Calculated properties

tungsten (W) [Im-3m], freestanding 0.67 nm (110) film, 3 atomic planes, ordered array of 7 Cl adatoms per nm² on the upper surface, at 300 K, current flow in the [1-1-1] direction
functional: RPBE on rescaled r²SCAN geometries
remark: not checked against measurements; the adsorbed atoms are so close that they probably repel and overlap
ballistic conductance per unit width: 8.66 G₀/nm
Sharvin conductance per unit area: 0.989 ×10¹⁵ S/m²
Sharvin conductance per unit area relative to the bulk value: 1.15
bulk-normalized conductivity (CRTA, same τ as bulk): 0.667
ballistic conductance ratio G/G_clean (same crystallographic direction): 0.716

nickel monoaluminide (NiAl) [Pm-3m], freestanding 1.73 nm (111) film, 21-atomic-layer slab, Al termination on both surfaces, 300 K, current ∥ [1-21]
functional: PBEsol on rescaled r²SCAN geometries
remark: not checked against measurements
Sharvin conductance per unit width with EF shifted by -0.2 eV: 16.6 G₀/nm
Sharvin conductance per unit width with EF shifted by -0.1 eV: 16.4 G₀/nm
Sharvin conductance per unit width with EF shifted by +0.1 eV: 16.6 G₀/nm
Sharvin conductance per unit width with EF shifted by +0.2 eV: 15.0 G₀/nm

MoP [P-6m2], free-standing 1.11 nm thick (0001) film, 7 atomic layers, both faces Mo-terminated, with 5.5 F atoms/nm² adsorbed in an ordered layer on the top face, 300 K, current along [1-100]
functional: r2SCAN meta-GGA
remark: not checked against measurements; magnetic here, unlike the bulk, perhaps spuriously; functionals differ widely on its moments
Sharvin conductance per unit width with EF shifted by -0.2 eV: 9.36 G₀/nm
Sharvin conductance per unit width with EF shifted by -0.1 eV: 8.82 G₀/nm
Sharvin conductance per unit width with EF shifted by +0.1 eV: 7.20 G₀/nm
Sharvin conductance per unit width with EF shifted by +0.2 eV: 7.63 G₀/nm

molybdenum (Mo) [Im-3m], freestanding 2.9 nm (110) film, 13 atomic planes, ordered array of 7.1 N adatoms per nm² on the upper surface, at 300 K, current flow in the [001] direction
functional: PBEsol on rescaled r²SCAN geometries
remark: not checked against measurements
ballistic conductance per unit width: 35.6 G₀/nm
Sharvin conductance per unit area: 0.960 ×10¹⁵ S/m²
Sharvin conductance per unit area relative to the bulk value: 0.732
bulk-normalized conductivity (CRTA, same τ as bulk): 0.590
ballistic conductance ratio G/G_clean (same crystallographic direction): 0.717

ruthenium monosilicide (RuSi) [Pm-3m], freestanding 0.21 nm (110) film, 1 ML, T = 300 K, I ∥ [001]
functional: PBEsol on rescaled r²SCAN geometries
remark: not checked against measurements
ballistic conductance per unit width: 3.98 G₀/nm
Sharvin conductance per unit area: 1.50 ×10¹⁵ S/m²
Sharvin conductance per unit area relative to the bulk value: 3.30
bulk-normalized conductivity (CRTA, same τ as bulk): 1.48
relative contribution of the majority spin channel to the total ballistic conductance: 36 %

CoAl [Pm-3m], free-standing 1.2 nm thick (110) film, 6 atomic layers, with 8.9 H atoms/nm² adsorbed in an ordered layer on the top face, 300 K, current along [1-10]
functional: r²SCAN on rescaled PBEsol geometries
remark: not checked against measurements
Sharvin conductance per unit width with EF shifted by -0.2 eV: 6.99 G₀/nm
Sharvin conductance per unit width with EF shifted by -0.1 eV: 7.05 G₀/nm
Sharvin conductance per unit width with EF shifted by +0.1 eV: 5.75 G₀/nm
Sharvin conductance per unit width with EF shifted by +0.2 eV: 5.17 G₀/nm

Ir [Fm-3m], free-standing 1.11 nm thick (111) film, 5 atomic layers, with 7.8 N atoms/nm² adsorbed in an ordered layer on the top face, 300 K, current along [1-21]
functional: r2SCAN meta-GGA
remark: not checked against measurements; the adsorbed layer is unstable against desorbing as molecules
ballistic conductance per unit width: 21.7 G₀/nm
Sharvin conductance per unit area: 1.51 ×10¹⁵ S/m²
Sharvin conductance per unit area relative to the bulk value: 0.760
bulk-normalized conductivity (CRTA, same τ as bulk): 0.513

Ru [P63/mmc], free-standing 3.05 nm thick (10-10) film, 26 atomic layers, both faces Ru-terminated and cut 0.78 Å above the next layer, 300 K, current along [0001]
functional: PBEsol on rescaled r²SCAN geometries
remark: not checked against measurements; functionals differ widely on its moments
ballistic conductance per unit width: 46.3 G₀/nm
Sharvin conductance per unit area: 1.18 ×10¹⁵ S/m²
Sharvin conductance per unit area relative to the bulk value: 0.699
bulk-normalized conductivity (CRTA, same τ as bulk): 0.501
relative contribution of the majority spin channel to the total ballistic conductance: 51 %